DFT results

DFT (PBEsol) gives Y₂Ga₆As₃N₅ [Amm2] a formation enthalpy of -0.52 eV/atom.
MACE-MPA-0 (machine-learned potential) gives Cu₄ZnHgSn₂Se₄Te₄ [Amm2] a formation enthalpy of -0.27 eV/atom.
PET-OMat-S (machine-learned potential) gives Nb8InHgAl2C4 [Imm2] a formation enthalpy of -0.46 eV/atom.
MS0 predicts that BaSrSn₂O₄ [Pmm2] has a formation enthalpy of -2.07 eV/atom.
vdW-DF2 gives Y3AsS2 [P-3m1] (remark: doubtful: it includes the strain energy of another functional's geometry) a formation enthalpy of -1.97 eV/atom.
r2SCAN meta-GGA predicts that Cd₆Sn₂S₄Te₃Se [Fmm2] has a formation enthalpy of -0.49 eV/atom.
vdW-DF3-opt1 gives Hf₃S₂Se₃Te [Cm] (remark: doubtful: it includes the strain energy of another functional's geometry) a formation enthalpy of -1.38 eV/atom.
DFT (PBEsol) predicts that Hf₃VCo₄Si₄ [Pm] has a formation enthalpy of -0.85 eV/atom.
SevenNet-l3i5 (machine-learned potential) predicts that Co₃GaAl₃ [R-3m] has a formation enthalpy of -0.54 eV/atom.
r2SCAN meta-GGA gives Sc2Si3Ge3 [C2/m] a formation enthalpy of -0.35 eV/atom.
PET-MAD-S 1.6 (machine-learned potential) predicts that Fr2NaAlCl6 [Fm-3m] has a formation enthalpy of -2.11 eV/atom.
DFT (PBEsol) predicts that Ti₅V₇ [P-3m1] has a formation enthalpy of 0.10 eV/atom.
DFT-LDA gives ordered GaP₀.₅Sb₀.₅ [P3m1] (remark: doubtful: it includes the strain energy of another functional's geometry) a formation enthalpy of -0.18 eV/atom.
r2SCAN meta-GGA predicts that Ba2PbSrO4 [Cmmm] has a formation enthalpy of -2.37 eV/atom.
r2SCAN+D3(BJ) gives a sheet of In2Sb2S3Te3 [Pm] (1 layer) a formation enthalpy of -0.29 eV/atom.
vdW-DF3-opt1 gives MoSiGe [P3212] a formation enthalpy of -0.26 eV/atom.
DFT (PBEsol) predicts that NiRhF₆ [P312] has a formation enthalpy of -1.56 eV/atom.
r2SCAN meta-GGA predicts that Y4Ag4SeS3Te4 [Pm] has a formation enthalpy of -1.35 eV/atom.
r2SCAN+D3(BJ) gives ordered GaSe₀.₇₅S₀.₂₅ [Cm] a formation enthalpy of -0.72 eV/atom.
SevenNet-l3i5 (machine-learned potential) gives Li₂ZnSi [F-43m] a formation enthalpy of -0.25 eV/atom.
HSE06 hybrid DFT predicts that La3Pt4Ga4 [Immm] has a formation enthalpy of -1.10 eV/atom.
rVV10 predicts that ordered SnS₀.₂₅Se₁.₇₅ [Cm] has a formation enthalpy of -0.32 eV/atom.
DFT-LDA predicts that BeZnTeS [Cm] (remark: doubtful: it includes the strain energy of another functional's geometry) has a formation enthalpy of -0.62 eV/atom.
MACE-MPA-0 (machine-learned potential) predicts that Zr₂PtNi₂ [P4/mbm] has a formation enthalpy of -0.71 eV/atom.